Formula	Space group	System	Theory	Remark	Surface formation energy [J m⁻²]
MgCd2Hg2S5	I-4m2	(100) surface, 6.2 Å film	DFT (r2SCAN)	-	0.44
tetragonal TiVGe(001) surface	P4/nmm	14.0 Å thin film	DFT (PBEsol)	-	2.15
rhombohedral SrAu6Si(10-10) surface	R-3m	7.7 Å thin film	MACE-MPA-0 (machine-learned potential)	-	0.41
tetragonal Y4RuPt3(110) surface	P4/mmm	7.3 Å thin film	optPBE-vdW	doubtful: it includes the strain energy of another functional's geometry	1.35